According to ωB97M-V//ωB97X-D3(BJ), the gas-phase dissociative electron attachment e⁻ + IrCp(SMe2) → IrCp⁻ + Me2S (remark: not checked against measurements; a ground state's spin is unsure) has a thermochemical threshold energy at 0 K of 0.92 eV.
According to PBE0-D3(BJ)//ωB97X-D3(BJ), the appearance of Br⁺ from gaseous MoCl2Br under electron impact (co-products: MoCl2 + 2 e⁻) (remark: not checked against measurements) has a thermochemical threshold energy at 0 K of 15.10 eV.
At the PBE0-D3(BJ)//ωB97X-D3(BJ) level, the gas-phase electron-impact dissociative ionization GaCl2(NH2) + e⁻ → NH2⁺ + GaCl2 + 2e⁻ (remark: not checked against measurements) shows a thermochemical threshold energy at 0 K of 14.64 eV.
At the PBE0-D3(BJ)//ωB97X-D3(BJ) level, the gas-phase dissociative electron attachment e⁻ + [LiCl]2 → LiCl⁻ + LiCl (remark: not checked against measurements) shows a thermochemical threshold energy at 0 K of 1.50 eV.
At the PBE0-D3(BJ)//ωB97X-D3(BJ) level, the appearance of H⁺ from gaseous SiH3(NSi2H6) under electron impact (co-products: SiH2(NSi2H6) + 2 e⁻) (remark: not checked against measurements) shows a thermochemical threshold energy at 0 K of 17.31 eV.
According to B2GP-PLYP-D3(BJ)//ωB97X-D3(BJ), the gas-phase EI fragmentation PBr2 + e⁻ → [PBr]⁺ + Br + 2e⁻ (remark: not checked against measurements) has a thermochemical threshold energy at 0 K of 11.57 eV.
According to PBE0-D3(BJ)//ωB97X-D3(BJ), the gas-phase dissociative ionization e⁻ + InH3(PH3) → InH3 + PH3⁺ + 2 e⁻ (remark: not checked against measurements) has a thermochemical threshold energy at 0 K of 10.16 eV.
At the ωB97M-V//ωB97X-D3(BJ) level, electron-impact ion-pair formation from gas-phase POF2 giving POF⁺ and F⁻ (remark: not checked against measurements) shows a thermochemical threshold energy at 0 K of 11.69 eV.
According to B2GP-PLYP-D3(BJ)//ωB97X-D3(BJ), the gas-phase dissociative ionization e⁻ + HfH(NMe2) → HfH + NMe2⁺ + 2 e⁻ (remark: not checked against measurements; the spin-orbit correction may lower a closed shell slightly too much; a ground state's spin is unsure; the ion is taken intact, though it has a lower isomer) has a thermochemical threshold energy at 0 K of 13.04 eV.
According to ωB97M-V//ωB97X-D3(BJ), the appearance of Cl⁺ from gaseous WF3Cl3 under electron impact (co-products: WF3Cl2 + 2 e⁻) (remark: not checked against measurements) has a thermochemical threshold energy at 0 K of 15.43 eV.
At the ωB97M-V//ωB97X-D3(BJ) level, the gas-phase dissociative ionization e⁻ + Mg(allyl)2 → Mg(allyl) + allyl⁺ + 2 e⁻ (remark: not checked against measurements) shows a thermochemical threshold energy at 0 K of 10.31 eV.
At the B2GP-PLYP-D3(BJ)//ωB97X-D3(BJ) level, the reaction MoO2ClBr(g) + e⁻ → MoOClBr(g) + O⁻(g) (remark: not checked against measurements) shows a thermochemical threshold energy at 0 K of 5.03 eV.
According to ωB97M-V//ωB97X-D3(BJ), the gas-phase dissociative electron attachment e⁻ + InMe2(NEtMe) → InMe(NEtMe)⁻ + CH3 (remark: not checked against measurements) has a thermochemical threshold energy at 0 K of 1.15 eV.
According to r2SCAN-D4//ωB97X-D3(BJ), the gas-phase dissociative ionization e⁻ + CF2=CFCH=CH2 → CH2CHCFCF + F⁺ + 2 e⁻ (parent molecule: 1,1,2-trifluoro-1,3-butadiene) has a thermochemical threshold energy at 0 K of 22.89 eV.
According to PBE0-D3(BJ)//ωB97X-D3(BJ), the gas-phase dissociative ionization e⁻ + GeH(NMe2) → GeH + NMe2⁺ + 2 e⁻ (remark: not checked against measurements; a ground state's spin is unsure; the ion is taken intact, though it has a lower isomer) has a thermochemical threshold energy at 0 K of 11.91 eV.
According to B2GP-PLYP-D3(BJ)//ωB97X-D3(BJ), dissociative electron capture by gaseous Fe(PF3)3 to form the Fe(PF3)2⁻ anion and neutral PF3 (remark: not checked against measurements; spin-contaminated) has a thermochemical threshold energy at 0 K of 0.51 eV.
According to r2SCAN-D4//ωB97X-D3(BJ), the gas-phase dissociative ionization e⁻ + Ir(MeCp)(chd) → Ir(MeCp)⁺ + chd + 2 e⁻ (chd: 1,3-cyclohexadiene) (remark: not checked against measurements) has a thermochemical threshold energy at 0 K of 11.21 eV.
According to PBE0-D3(BJ)//ωB97X-D3(BJ), the gas-phase ion-pair formation e⁻ + Zr(allyl)Cl3 → ZrCl3⁻ + allyl⁺ + e⁻ (remark: not checked against measurements; a ground state's spin is unsure) has a thermochemical threshold energy at 0 K of 9.58 eV.
According to PBE0-D3(BJ)//ωB97X-D3(BJ), the gas-phase dissociative electron attachment e⁻ + Si(NMe2)(OEt) → Si(OEt)⁻ + NMe2 (remark: not checked against measurements) has a thermochemical threshold energy at 0 K of 3.26 eV.
According to B2GP-PLYP-D3(BJ)//ωB97X-D3(BJ), the gas-phase dissociative ionization e⁻ + SiH(OMe)2 → Si(OMe)2⁺ + H + 2 e⁻ (remark: not checked against measurements) has a thermochemical threshold energy at 0 K of 10.12 eV.
At the r2SCAN-D4//ωB97X-D3(BJ) level, the gas-phase dissociative electron attachment e⁻ + AlMe2(CH2SiMe3) → AlMe(CH2SiMe3)⁻ + CH3 (remark: not checked against measurements) shows a thermochemical threshold energy at 0 K of 2.40 eV.
According to B2GP-PLYP-D3(BJ)//ωB97X-D3(BJ), the gas-phase dissociative ionization e⁻ + MoCl5(NHtBu) → MoCl4(NHtBu)⁺ + Cl + 2 e⁻ (remark: not checked against measurements; the neutral has a lower form) has a thermochemical threshold energy at 0 K of 9.70 eV.
At the PBE0-D3(BJ)//ωB97X-D3(BJ) level, the gas-phase dissociative electron attachment e⁻ + ZrCpF → ZrF⁻ + Cp (remark: not checked against measurements) shows a thermochemical threshold energy at 0 K of 3.87 eV.
According to B2GP-PLYP-D3(BJ)//ωB97X-D3(BJ), the gas-phase dissociative ionization e⁻ + SiHMe2Cl → SiMe2Cl⁺ + H + 2 e⁻ (remark: not checked against measurements) has a thermochemical threshold energy at 0 K of 10.55 eV.